HCHO(ads) on Ru(0001) (1.9 CH3C5H4/nm² preadsorbed) (slab area 1.59 × 10⁻¹⁴ cm² per cell) was studied in RPBE//rev-vdW-DF2 (remark: the same calculation in rev-vdW-DF2 missed its lab check on clean surfaces; the clean surface's cell may differ in width), where its change in adsorption energy from the clean surface (positive if weaker) equals 0.07 eV. Within RPBE//rev-vdW-DF2, Mo(CH2CHCH2)Cp(CO)2 adsorbed on Mo(321) precovered with 10.8 O per nm² (slab area 1.67 × 10⁻¹⁴ cm² per cell) (remark: the same calculation in rev-vdW-DF2 missed its lab check on clean surfaces; an adsorbed state may be short-lived; it may split as it lands; an adsorbate's ring lies on the surface, and has nearly left its metal; it binds differently on the clean surface) is found to have a change in adsorption energy from the clean surface (positive if weaker) of 2.65 eV. SiCl4 adsorbed on the mixed cobalt/silicon-terminated (100) face of CoSi already covered with 6.8 chlorine atoms per square nanometer (slab area 1.17 × 10⁻¹⁴ cm² per cell) was studied in rev-vdW-DF2 (remark: this method missed its lab check on clean surfaces; it binds differently on the clean surface), where its change in adsorption energy from the clean surface (positive if weaker) equals 0.27 eV. AlH(CH3)2 adsorbed on the mixed aluminum/iridium-terminated (110) face of IrAl already covered with 7.8 chlorine atoms per square nanometer (slab area 1.02 × 10⁻¹⁴ cm² per cell) was studied in optB88-vdW//rev-vdW-DF2 (remark: the same calculation in rev-vdW-DF2 missed its lab check on clean surfaces; an adsorbed state may be short-lived; it may split as it lands; a bond is so stretched that an adsorbate may be little more than its pieces; it binds differently on the clean surface), where its change in adsorption energy from the clean surface (positive if weaker) equals 1.02 eV. Rh(EtCp)(cod) adsorbed on Rh(211) precovered with 1.1 (EtCp) per nm² (1.78 nm² cell, cod: 1,5-cyclooctadiene) was studied in optB88-vdW//rev-vdW-DF2 (remark: the same calculation in rev-vdW-DF2 missed its lab check on clean surfaces; an adsorbate's ring lies on the surface, and has nearly left its metal; an adsorbed state may be short-lived), where its change in adsorption energy from the clean surface (positive if weaker) equals 0.36 eV. CH3OH adsorbed on (111)-oriented iridium after prior adsorption of 1.9 C₅H₅ groups per nm² (slab area 1.61 × 10⁻¹⁴ cm² per cell) was studied in r2SCAN+rVV10//rev-vdW-DF2 (remark: the same calculation in rev-vdW-DF2 missed its lab check on clean surfaces; the layer has a lower arrangement that the search missed; the clean surface's cell may differ in width; it binds differently on the clean surface), where its change in adsorption energy from the clean surface (positive if weaker) equals 0.26 eV. SiH2I2 adsorbed on Ni-terminated δ-Ni2Si(100) (axes b < a < c) precovered with 5.7 CO per nm² (1.05 nm² cell) was studied in r2SCAN+rVV10//rev-vdW-DF2 (remark: the same calculation in rev-vdW-DF2 missed its lab check on clean surfaces; the layer rearranges into a higher form than its reference, and a lower one may exist; it may split as it lands; an adsorbate has partly split; an adsorbed state may be short-lived), where its change in adsorption energy from the clean surface (positive if weaker) equals 0.94 eV. Al(C2H5)3 on the Al-terminated (100) surface of RuAl precovered with 11.2 F/nm² (slab area 1.07 × 10⁻¹⁴ cm² per cell) was studied in rev-vdW-DF2 (remark: this method missed its lab check on clean surfaces; the layer rearranges into a higher form than its reference, and a lower one may exist; it may split as it lands; it binds differently on the clean surface), where its change in adsorption energy from the clean surface (positive if weaker) equals 0.21 eV.